Computed values

According to PBEsol, Ga on Ge's site in diamond-cubic Ge [Fd-3m] (charge -1) (remark: the host's gap nearly or wholly closes in this functional) has a stretching force constant between Ga and Ge (the 4 nearest Ge) of 6.7 eV/Å².